{"compound": "NbSiC2", "space_group": "P3m1", "method": "MACE-MPA-0 (machine-learned potential)", "atomic volume [Å³/atom]": 12.6}
{"compound": "Ga2 S1 Se1 Te1", "system": "freestanding sheet, in the Sb2SSeTe lattice", "method": "GGA-PBE", "remark": "doubtful", "work function [eV]": 6.03}